With r²SCAN, we obtain for a tetragonal Mg-Ti-Pt compound MgTiPt₂(112) slab [I4/mmm] a specific surface energy of 1.4 J m-2.
Calculations on a tetragonal LaI₂F(120) slab [I4/m] with r²SCAN+rVV10 yield a specific surface energy of 0.1 J m-2.
With r²SCAN, we obtain for the (11-26) surface of hexagonal BaTiO3 [P63/mmc] a specific surface energy of 1.2 J m-2.
With r²SCAN+rVV10, we obtain for the (11-20) surface of Ge2SeS [R3m] a specific surface energy of 0.4 J m-2.
Calculations on a (111̄)-oriented surface of monoclinic LaBiO₄ (lanthanum bismuth oxide) [P2/c] with r²SCAN yield a specific surface energy of 0.7 J m-2.
Calculations on a chalcopyrite InGaSb₂(110) slab with r²SCAN yield a specific surface energy of 0.5 J m-2.
With r²SCAN, we obtain for a (110)-oriented surface of monoclinic Ca₂V₃O₈ (calcium vanadium oxide) [C2/m] a specific surface energy of 0.7 J m-2.
With GGA-PBEsol, we obtain for a (011̄8)-oriented surface of rhombohedral YTa₃C₄ (yttrium tantalum carbide) [R3̄m] a specific surface energy of 1.6 J m-2.
Calculations on the (10-10) surface of GaAl2N3 [P3m1] with r²SCAN yield a specific surface energy of 2.2 J m-2.
With r²SCAN, we obtain for the (101) surface of CaRh3Si2 [Imma] a specific surface energy of 1.8 J m-2.
Calculations on the (031) surface of TiTaFeCoAs2 [Pmn21] (no spin) with GGA-PBEsol (remark: may be polar) yield a specific surface energy of 2.3 J m-2.
Calculations on a triclinic RbHg₄In₂Ga₃Se₆S₆(100) slab [P1] with r²SCAN yield a specific surface energy of 0.4 J m-2.
With r²SCAN+rVV10, we obtain for a monoclinic InAsSe₃(001) slab [P2₁/m] a specific surface energy of 0.2 J m-2.
With r²SCAN+rVV10, we obtain for a (110)-oriented surface of orthorhombic Li₂MgCl₄ (lithium magnesium chloride) [Cmmm] a specific surface energy of 0.3 J m-2.
Calculations on the (320) surface of Be2TeSe [Pca21] with r²SCAN+rVV10 yield a specific surface energy of 0.6 J m-2.
With r²SCAN, we obtain for a (001)-oriented surface of tetragonal CdPdIn₂Te₄ (cadmium palladium indium telluride) [I4̄2m] a specific surface energy of 0.2 J m-2.
Calculations on a tetragonal LiCaMgPd₁₃Si₂(001) slab [P4mm] with r²SCAN yield a specific surface energy of 1.3 J m-2.
Calculations on a tetragonal Sr₄BiSe₂I(101) slab [I4/mmm] with r²SCAN yield a specific surface energy of 0.4 J m-2.
Calculations on a tetragonal Be₂BPN₄(102) slab [I4̄] with GGA-PBEsol (remark: may be polar) yield a specific surface energy of 2.8 J m-2.
With r²SCAN+rVV10, we obtain for a (102)-oriented surface of tetragonal Zn₃BeTe₄ (zinc beryllium telluride) [I4̄2m] a specific surface energy of 0.5 J m-2.
Calculations on the (001) surface of WPt2 [Immm] with GGA-PBEsol yield a specific surface energy of 2.7 J m-2.
Calculations on a (101̄2)-oriented surface of trigonal CaMg₂Se₃ (calcium magnesium selenide) [P3̄m1] with r²SCAN+rVV10 yield a specific surface energy of 0.5 J m-2.
With GGA-PBEsol, we obtain for a cubic pyrochlore Y₂Ge₂O₇(110) slab a specific surface energy of 1.3 J m-2.
Calculations on a monoclinic Hf-Bi compound Hf₂Bi(001) slab [C2/m] with r²SCAN yield a specific surface energy of 0.7 J m-2.